First-principles data

Crystal & Space group & Method & Remark & Formation energy from the elements [eV atom⁻¹] \\
\hline
monoclinic Ba$_4$PN & P2/m & r²SCAN & - & -0.8 \\
trigonal HfW$_2$SiC$_4$ & P3m1 & GGA-PBEsol & - & 0.3 \\
orthorhombic MgSn$_5$ & Cmmm & r²SCAN & - & 0.1 \\
K2InCl5 & C2 & PET-MAD-S 1.6 (machine-learned potential) & - & -1.8 \\
rhombohedral K$_2$LuTlI$_6$ & R3 & r2SCAN+D3(BJ)-ATM & doubtful: it includes the strain energy of another functional's geometry & -1.6 \\
cubic Rh$_3$Ru & Pm$\bar{3}$m & TPSS & - & 0.0 \\
tetragonal Ca$_3$AsFBr$_2$ & P4/mmm & r²SCAN & - & -2.3 \\
cubic ScAuZnIn & F$\bar{4}$3m & HSE & doubtful: it includes the strain energy of another functional's geometry & -0.5 \\
cubic Sc$_4$Fe$_3$Ru & Im$\bar{3}$m & r²SCAN & doubtful & -0.1 \\
hexagonal ordered Mg$_{0.75}$Cd$_{0.25}$O & P$\bar{6}$m2 & GGA-PBEsol & - & -2.2 \\
monoclinic In$_2$BNP$_2$ & Cm & rev-vdW-DF2 & doubtful: it includes the strain energy of another functional's geometry & -0.1 \\
hexagonal Hf$_4$AsSnN$_2$ & P$\bar{6}$m2 & r²SCAN & - & -1.2 \\
hexagonal Cd$_4$SO$_3$ & P6$_3$mc & WC & - & -0.9 \\
tetragonal ZrRu$_2$N$_3$ & P4/mmm & GGA-PBEsol & - & -0.2 \\
monoclinic Au$_2$HgGeS$_2$Se$_2$ & C2 & GGA-PBEsol & - & -0.1 \\
Sc2ZnAl & Pmma & SevenNet-0 (machine-learned potential) & - & -0.4 \\
tetragonal Be$_4$CdS$_5$ & I$\bar{4}$m2 & HSE & doubtful: it includes the strain energy of another functional's geometry & -1.1 \\
tetragonal NbSi$_2$C$_3$ & I$\bar{4}$m2 & MS-B86bl & - & 0.1 \\
Zn3PdCu4 & Im-3m & GGA-PBEsol & - & -0.1 \\
tetragonal YPd$_3$Ga$_4$ & P4/mmm & HSE & - & -0.7 \\
cubic Ir$_2$Si & Fm$\bar{3}$m & SCAN & - & -0.5 \\
orthorhombic TiMoN & Imma & GGA-PBEsol & - & -1.0 \\
monoclinic ordered Sn$_{0.375}$Si$_{0.625}$ & Cm & GGA-PBEsol & - & 0.1 \\
tetragonal Pt$_2$CuAl$_4$ & P4/mmm & WC & doubtful: it includes the strain energy of another functional's geometry & -0.8 \\
ScTa3Nb4 & P4/mmm & HSE & - & 0.1 \\
tetragonal Nb$_3$Mn$_2$Pd & P4/mmm & vdW-DF-C09 & - & -0.2 \\
tetragonal Ca$_2$FeO$_2$F$_2$ & I4/mmm & r2SCAN+rVV10 & - & -3.1 \\
2H-VTe$_2$ & P6$_3$/mmc & rVV10 & - & -0.2 \\
tetragonal Pt$_4$GaSi & P4/mmm & WC & - & -0.6 \\
monoclinic HfMoSn$_2$S$_8$ & C2/m & mBEEF & doubtful: it includes the strain energy of another functional's geometry & -0.7 \\
monoclinic CaTaVO$_6$ & Cm & HSE & - & -2.9 \\
Hf2ZrTa3Cu2 & I4mm & r2SCAN+SOC & - & 0.1 \\